When HfCuTe2 [P3m1, no. 156] is calculated with r²SCAN, the formation energy per atom is -0.45 eV per atom.
When WTeF4 [I4mm, no. 107] is calculated with r2SCAN+rVV10, the magnetization M is 0.00 Bohr magnetons per atom.